Computed values

[r2SCAN+SOC + Boltzmann transport] breithauptite (NiSb) [P63/mmc] (remark: the same calculation in r2SCAN missed its lab check): a-axis phonon-limited resistivity at 373 K = 10.3 μΩ·cm, electron-phonon resistivity at 373 K along [001] = 13.3 μΩ·cm, direction-averaged phonon-limited resistivity at 373 K = 11.1 μΩ·cm